DFT (PBEsol) gives Cd1 Ga1 Ir1 Rh1 (No. 216) (remark: without LO-TO splitting) a highest zone-center phonon of 213 cm-1.

DFT (PBEsol) gives Cs1 P1 Zn1 (No. 194) (remark: without LO-TO splitting) a highest zone-center phonon of 315 cm-1.

HSE06 hybrid DFT predicts that Al1 Co4 Nb1 (No. 216) (uniaxial strain ∥ [001]: +1.5%, transverse dimensions constant) (remark: without LO-TO splitting) has a highest zone-center phonon of 387 cm-1.

HSE06 hybrid DFT predicts that Al2 As3 In2 P1 (No. 160) (shear strain of +2.25% between the [1-100] and [11-20] directions) (remark: without LO-TO splitting) has a highest zone-center phonon of 375 cm-1.

DFT (PBEsol) predicts that ordered Mg0.8Zn0.2O (No. 139) (biaxial ε_∥ = +1.2%, (001) plane) (remark: without LO-TO splitting) has a highest zone-center phonon of 638 cm-1.

DFT (PBEsol) gives Ga1 Ir1 Ru1 V1 (No. 216) (remark: without LO-TO splitting) a highest zone-center phonon of 224 cm-1.

DFT (PBEsol) gives O4 Sn3 Sr1 (No. 190) (remark: without LO-TO splitting) a highest zone-center phonon of 628 cm-1.

r2SCAN meta-GGA gives F5 K1 Na1 O1 Rb1 Ti1 (No. 44) (remark: without LO-TO splitting) a highest zone-center phonon of 882 cm-1.

r2SCAN meta-GGA predicts that Ge2 N4 Zr1 (No. 160) (remark: without LO-TO splitting) has a highest zone-center phonon of 874 cm-1.

r2SCAN meta-GGA predicts that Li2 Se3 Si1 (No. 9) (remark: without LO-TO splitting) has a highest zone-center phonon of 480 cm-1.

rVV10 gives Mo1 Pt1 Se4 (No. 187) (remark: without LO-TO splitting) a highest zone-center phonon of 307 cm-1.

PET-OMAD-S (machine-learned potential) gives Ta1 Ti2 W5 (No. 12) ((001) in-plane biaxial strain of +4.5%, no out-of-plane cell relaxation) (remark: without LO-TO splitting) a highest zone-center phonon of 263 cm-1.

r2SCAN meta-GGA predicts that Ag1 Ni1 (No. 166) (remark: without LO-TO splitting) has a highest zone-center phonon of 269 cm-1.

HSE06+D3(BJ) gives 1T-NbSe2 (P-3m1) (-0.75% uniaxial strain along [1-100]) (remark: without LO-TO splitting) a highest zone-center phonon of 337 cm-1.

r2SCAN meta-GGA gives Au1 F6 K2 Na1 (No. 225) (remark: doubtful: the cells may be in different spin or electronic states, so their differences needn't come from the stated change; without LO-TO splitting) a highest zone-center phonon of 510 cm-1.

HSE06 hybrid DFT predicts that Al5Y (P4/mmm) (remark: without LO-TO splitting) has a highest zone-center phonon of 341 cm-1.